Calculated properties

Within r²SCAN, the (001) facet of monoclinic SrCa₂YS₄ (strontium calcium yttrium sulfide) in P2/m (top layer half a plane of SrCa, then 2 S) is found to have a surface energy of 1.0 J m-2.
the orthorhombic ZnTa₂O₆(001) surface (top layer 2 O, then O) was studied in r²SCAN, where its surface energy equals 1.3 J m-2.
The (100) surface of MgHg2Te3 in Cmc21 (ending in HgTe over MgTe) was studied in r2SCAN+rVV10, where its surface energy equals 0.2 J m-2.
Within r2SCAN+rVV10, the triclinic NaEu(C₂O₄)(SO₃)·3H₂O(110) surface in P1̄ (top layer O (out of OH₂), then H, OS, O, 2 H (out of OH₂) and H) is found to have a surface energy of 0.3 J m-2.
the monoclinic Ba₂Pd(AsO₄)₂(001) surface in C2/m (top layer O, then O and Ba) was studied in r²SCAN, where its surface energy equals 0.3 J m-2.
The (010) facet of monoclinic Bi₃InSn₂Se₈ (bismuth indium tin selenide) in C2/m (top layer Bi₃InSn₂Se₈, then Bi₃InSn₂Se₈) was studied in r2SCAN+rVV10, where its surface energy equals 0.5 J m-2.
Within r²SCAN, the (111̄) facet of monoclinic Sn₂Nb₂O₇ (tin niobium oxide) in C2/m (top layer 2 O, then SnNb) is found to have a surface energy of 0.3 J m-2.
Within r²SCAN, the tetragonal Mg-Zn-In compound Mg₂ZnIn(001) surface in P4/mmm (top layer half a plane of In, then Mg) is found to have a surface energy of 0.8 J m-2.